DFT results

Within transition-state theory on HSE06-D3(BJ)//r²SCAN+rVV10, the reaction O-H* + GaI3 → O-GaI2* + HI (first ligand exchange) on OH-terminated β-Ga2O3(010) with 5.8 terminal OH/nm² plus 5.8 bridging OH/nm² (periodic surface cell, 1.37 nm²) (remark: r2SCAN+rVV10 missed its lab check on barriers; a lower path may exist) is found to have a log10 of the surface reaction rate constant in s⁻¹, starting from the adsorbed state, at 100 °C of -7.8, a log10 of the surface reaction rate constant in s⁻¹, starting from the adsorbed state, at 200 °C of -3.5, a log10 of the surface reaction rate constant in s⁻¹, starting from the adsorbed state, at 300 °C of -0.7 and a log10 of the surface reaction rate constant in s⁻¹, starting from the adsorbed state, at 400 °C of 1.3.